InMo₃Se₃ [P6₃/m, #176] | r²SCAN | reflectance at 450 nm: 46 % | reflectance at 550 nm: 48 % | reflectance at 633 nm: 44 % | reflectance at 650 nm: 43 %